Crystal; Space group; System; Theory; Remark; Lattice thermal conductivity (LTC) at T = 200 K [W/m·K]; Lattice thermal conductivity (LTC) at T = 400 K [W/m·K]; Lattice thermal conductivity (LTC) at T = 600 K [W/m·K]
C; Fd-3m; N on C's site, neutral, 1 unpaired electron, 1e20 defects/cm³; HSE06 (partly with r²SCAN force constants) + T-matrix and Boltzmann transport; "the same calculation in r2SCAN missed its lab check; leaves out scattering by the defect's spin or reorientation; from a small supercell, whose images affect the defect strongly"; 2610; 908; 672
4H-SiC; P63mc; Be atom occupying a Si lattice site, 4H polytype, Si(h) site, q = -2, no phonon-carrier scattering, defect concentration 1×10²⁰ cm⁻³, directionally averaged; HSE06 (partly with r²SCAN force constants) + T-matrix and Boltzmann transport; "the same calculation in r2SCAN missed its lab check on dopants that give free carriers; the defect's scattering is probably a little low; the change in the bonds probably reaches beyond the atoms calculated"; 705; 245; 150
zinc blende AlP; F-43m; phosphorus monovacancy (V_P), +3 charge state, 1 × 10²⁰ defects per cm³, excluding phonon scattering by free carriers; r²SCAN + T-matrix and Boltzmann transport; "this method missed its lab check on dopants that give free carriers; the defect's scattering is probably a little low; a lower structure may have been missed; this charge state may not be the stable one"; 49.0; 29.9; 22.5
zinc blende BN; -; Ga atom occupying a B lattice site, 1 × 10²⁰ neutral defects per cubic centimeter; HSE06 (partly with r²SCAN force constants) + T-matrix and Boltzmann transport; the same calculation in r2SCAN missed its lab check; 556; 332; 283